Calculated properties

We ran DFT-r2SCAN on AgSb3Zr5 (space group P6_3/mcm, no. 193) and found that its vibrational free energy F_vib at T = 50 K is 26 meV per atom, its vibrational free energy F_vib at T = 100 K is 22 meV per atom, its vibrational free energy F_vib at T = 200 K is 1 meV per atom, its vibrational free energy F_vib at T = 298 K is -31 meV per atom, its vibrational free energy F_vib at T = 600 K is -174 meV per atom and its vibrational free energy F_vib at T = 1000 K is -423 meV per atom.
We ran DFT-r2SCAN on Ag3Ge5P6 (space group I-43m, no. 217) and found that its powder SHG coefficient is 13.5 pm/V, its maximum SHG coefficient d for parallel pump and harmonic polarizations is 18.5 pm/V, its refr. index is 3.966 and its Miller δ is 0.004 pm/V.
We ran DFT-r2SCAN on AgMnO4 (space group P21/c) and found that its formation energy per atom is -0.99 eV/atom.
When free holes in 3R-MoSSe is calculated with HSE06 + SOC, the Seebeck coefficient S at T = 600 K and doping concentration 1e+18 cm⁻³ is 550 μV K⁻¹, the Seebeck coefficient S at T = 600 K and doping concentration 1e+19 cm⁻³ is 353 μV K⁻¹, the Seebeck coefficient S at T = 600 K and doping concentration 1e+20 cm⁻³ is 168 μV K⁻¹ and the Seebeck coefficient S at T = 600 K and doping concentration 1e+21 cm⁻³ is 60 μV K⁻¹.
When Cs2GaLi3O4 (space group Ibam, no. 72) is calculated with DFT-r2SCAN, the avg. on-site spring constant k of Cs is 53 N/m, the avg. on-site spring constant k of Li is 80 N/m, the avg. on-site spring constant k of Ga is 364 N/m and the avg. on-site spring constant k of O is 150 N/m.
When LiO2V (space group C2/m, no. 12) (300 K) is calculated with r2SCAN+U, the third-order anharmonic force in classically sampled thermal configurations as a percent of the harmonic force is 16, the four-phonon share of heat-carrying phonon scattering in per cent is 10 and the percentage of κ_lat carried by phonon coherences is 3.
We ran r2SCAN+rVV10 on CrMo2S4Se2 (space group R3m, no. 160) and found that its energy above the ground-state hull is 62 meV per atom, its cohesive energy of the solid is 4.55 eV/atom and its mass density is 5.24 g/cm^3.
We ran r2SCAN + SOC on free holes in ordered Hg0.8Zn0.2Te (space group R3m, no. 160) (remark: The undoped crystal's own electrons and holes change the coefficient by 10 μV/K or more up to 10¹⁹ per cm³ at 300 K, up to 10¹⁹ at 600 K and up to 10²⁰ at 900 K, and the second set's often at heavier doping and lower temperature too. Those values, of which some even have their sign reversed, hang on the overlap, and on giving electrons and holes the same relaxation time. r2SCAN can close a real gap) and found that its Seebeck coefficient S at T = 300 K and doping concentration 1e+18 cm⁻³ is -10 μV K⁻¹, its Seebeck coefficient S at T = 300 K and doping concentration 1e+19 cm⁻³ is 127 μV K⁻¹, its Seebeck coefficient S at T = 300 K and doping concentration 1e+20 cm⁻³ is 70 μV K⁻¹ and its Seebeck coefficient S at T = 300 K and doping concentration 1e+21 cm⁻³ is 26 μV K⁻¹.